DFT results

LAK on r2SCAN geometries gives Si (Fd-3m) with N on 0.463% of the Si sites (2.3×10²⁰ cm⁻³) (periodic array of neutral dopants, at the undoped r2SCAN lattice, site symmetry 3m, no spin-orbit coupling) (remark: not checked against measurements; another form is close in energy, and other methods may prefer it) a magnetic moment per dopant of 1 μB, a magnetic moment on N of 0.06 μB and a magnetic moment on N's neighbors of 0.25 μB.

DFT-HSE06 predicts that W on Mo's site in free-standing monolayer MoS2 (2H) under 4% biaxial tension (remark: such sites, shapes and spins missed their lab check) has a net spin moment (charge 0) of 0.0 μB, a distance from the W atom to its nearest neighbour, S (charge 0) of 2.42 Å and a Bader charge of the W atom (charge 0) of 1.56 e.